Calculated properties

Formula & Symmetry & Case & Functional & Minimum Pd–O interatomic distance in charge state +4 [Å] & Minimum Pd–O interatomic distance in charge state +3 [Å] & Minimum Pd–O interatomic distance in charge state +2 [Å] & Minimum Pd–O interatomic distance in charge state +1 [Å] & Minimum Pd–O interatomic distance in charge state 0 [Å] \\
\hline
WO$_3$ & P2$_1$/c & palladium interstitial (Pd$_\text{i}$) & r2SCAN meta-GGA & 1.97 & 2.00 & 2.01 & 2.14 & 2.10 \\